Calculated properties

Q: What does r²SCAN give for trigonal HfLaSbO6 (P-31c)?
A: The lanthanum electric field gradient (Vzz) is -3.64 ×10²¹ V/m², the η of the EFG at La is 0.00, the La NQCC (absolute value) is 18.1 MHz, the highest La NQR frequency is 3.88 MHz, the hafnium electric field gradient (Vzz) is 15.5 ×10²¹ V/m² and the η of the EFG at Hf is 0.00.

Task: estimate the r²SCAN+U+rVV10 result for tetragonal MnRb3Br7 (P4/mbm).
Answer: convex hull distance ΔE_hull 76 meV atom⁻¹ and ρ_calc 3.94 g/cc